adsorbate-free Ru(0001), Cl atom (bonded to 3 Ru of the surface; one of 2 alike) of reacted GaCl3 (split into ClGa (on Ru) and 2 × Cl (on Ru)), adsorbed at an areal density of 0.99/nm² by PBEsol ΔSCF on r²SCAN+rVV10 geometries (remark: its lab check passed, but had no case like this; other products may be lower) => Cl 2p3/2 core-electron binding energy (CEBE) from E$_{F}$ on a scale anchored to one measured line 198.96 eV